Computed values

At the optB88-vdW level, S substituting for Ge in GeAs2Te4 (R-3m) (1 in 4) shows a substitution energy of 0.7 eV.
At the LDA level, Al₂IrCr(110) surface (Fm3̄m, No. 225) (6.4-Å-thick slab) (remark: doubtful: it includes the strain energy of another functional's geometry) shows a surface energy of 2.3 J/m2.
At the HSE06 level, the Ge_Al defect in AlScLa₂O₆ (P2₁/c, No. 14) (1 out of 4) shows a calculated widest gap near the Fermi level of 5.280 eV and a calculated gap between filled and empty levels of 0.000 eV.
At the LDA level, CuIr(100) surface (C2/m, No. 12) (17.1-Å-thick slab) (remark: doubtful: it includes the strain energy of another functional's geometry) shows a surface energy of 2.6 J/m2.